## rhombohedral SiBO$_{3}$F (R3)
r2SCAN results
shear modulus G: 15 GPa
modulus of elasticity in tension: 36 GPa

## HgIn (I41md)
r2SCAN results
avg. imaginary dielectric constant from band-to-band transitions (800–2500 nm): 48.0
volume-normalized absorption cross-section of a small spherical particle in water, averaged over λ = 700–1350 nm: 2.3 μm² per μm³
volume-normalized absorption cross-section of a small spherical particle in water, averaged over λ = 400–700 nm: 8.3 μm² per μm³